a-Ga₂O₃, Ga atom (bonded to 4 O; to 5 O without the defect; 2.89 Å from the defect) at an O vacancy holding two H (charge 0; as two H on metals; the missing O was bonded to 3 Ga; nearest metals Ga at 1.7 Å, Ga at 2.1 Å, Ga at 2.9 Å, Ga at 3.2 Å and Ga at 3.5 Å) by DFT (r2SCAN) (remark: such values missed their lab check; a learned potential made the glass; the sign means little, as η is near 1) -> ⁷¹Ga quadrupolar coupling constant C_Q 28.2 MHz, ηQ 0.91
amorphous multicomponent oxide with In, Ga and Zn cations in a mole ratio of 1:4:1, Ga atom (bonded to 4 O; 3.00 Å from the defect) at an O vacancy (charge 0; the missing O was bonded to 3 Ga; nearest metals Ga at 1.2 Å, Ga at 1.7 Å, Ga at 3.0 Å, Zn at 3.1 Å and Ga at 3.5 Å) by LAK on r2SCAN geometries (remark: such values missed their lab check; a learned potential made the glass) -> ⁷¹Ga quadrupolar coupling constant C_Q -19.2 MHz